DFT results

We ran r2SCAN on the (B_{Ga} + N_{i}) complex in GaN (charge +2, Cs symmetry, local vibrational mode: the 8th highest of 11, mostly of atoms other than the defect's N and B, in a phonon gap) (remark: its lab check passed, but had no case like this) and found that its isotopic shift in harmonic frequency on replacing the defect's ¹⁴N with ¹⁵N is -1.3 cm-1.
We ran r2SCAN on the C_{La} defect in hexagonal La2O3 (charge +1, at a 4-fold site of O, 4-fold site of O and a 4-fold site of O, C1 symmetry, local vibrational mode: the 2nd highest of 6) (remark: its lab check passed, but had no case like this; the structure may be metastable in r2SCAN) and found that its Δω_harm (¹²C→¹³C at defect C) is -38.8 cm-1 and its harmonic wavenumber shift Δν for ¹⁸O-for-¹⁶O substitution at one oxygen atom 1.31 Å from the defect's carbon is -10.0 cm-1.
When the (O_{P} + O_{P}) complex in GaP (charge +2, C2v symmetry, local vibrational mode: the highest of 6 found about its light atoms, shared by the defect's O and O) is calculated with r2SCAN, the change in harmonic vibrational wavenumber when oxygen-18 replaces both oxygen-16 atoms of the defect is -22.7 cm-1.
When the (N_{P} + Si_{In}) complex in InP (charge +1, C3v symmetry, local vibrational mode: the 3rd highest of 6) is calculated with r2SCAN (remark: may lie within the host's longitudinal optical band), the harmonic vibrational frequency shift on substituting ³⁰Si for the defect's ²⁸Si is -3.5 cm-1 and the isotopic shift in harmonic frequency on replacing the defect's ¹⁴N with ¹⁵N is -1.6 cm-1.
When the (N_{O} + Si_{In}) complex in bixbyite In2O3 (charge +4, C1 symmetry, local vibrational mode: the 4th highest of 6 found about its light atoms) is calculated with r2SCAN (remark: its lab check passed, but had no case like this; the defect has a further local mode, which wasn't calculated), the harmonic vibrational frequency shift on substituting ³⁰Si for the defect's ²⁸Si is -5.3 cm-1, the isotopic shift in harmonic frequency on replacing the defect's ¹⁴N with ¹⁵N is -1.4 cm-1 and the harmonic wavenumber shift Δν for ¹⁸O-for-¹⁶O substitution at one oxygen atom 1.65 Å from the defect's silicon is -28.0 cm-1.